Computed values

HSE06-D3(BJ)//r2SCAN+rVV10 run on SiOCH model surface of methylated a-SiO2 (2.8 Si-CH3/nm², 1.4 OH/nm²), reaction O-H* + Ge2H6 → O-GeH3* + GeH4, lateral cell area: 1.45 nm² (remark: r2SCAN+rVV10 missed its lab check on barriers; one patch of a glass that a learned potential made; the slab may have a lower form) finished: ΔE‡ (from the adsorbed state) = 2.20 eV, TS energy relative to separated reactants = 1.60 eV